First-principles data

Formula	Symmetry	Functional	Remark	E_form [eV/atom]	observed
Pd₄S	P4̄2₁c	LDA	doubtful: it includes the strain energy of another functional's geometry	-0.28	formation enthalpy -67 kJ/mol (298 K)
spinel GeMg₂O₄	-	LDA	doubtful: it includes the strain energy of another functional's geometry	-2.67	-
CaPb₄Se₃Te₂	Cm	SG4	doubtful: it includes the strain energy of another functional's geometry	-0.69	-
SrRuP	P4/nmm	HSE06	doubtful: it includes the strain energy of another functional's geometry	-0.98	-
Mo₃V	Fm3̄m	PET-OMat-S (machine-learned potential)	-	-0.09	-
Y2CuGa	Fm-3m	SevenNet-0 (machine-learned potential)	-	-0.45	-
Cu₃InPd₄Sn	Cm	mBEEF	doubtful: it includes the strain energy of another functional's geometry	-0.37	-
Ge₃Sn	Imm2	r2SCAN+SOC	doubtful: it includes the strain energy of another functional's geometry	0.08	-